First-principles data

Q: What does r2SCAN give for chromium nitride (CrN) in P63/mmc?
A: The absorption of a small sphere in water (400 to 700 nm) is 11 μm²/μm³ and the absorption of a small sphere in water (700 to 1350 nm) is 3.7 μm²/μm³.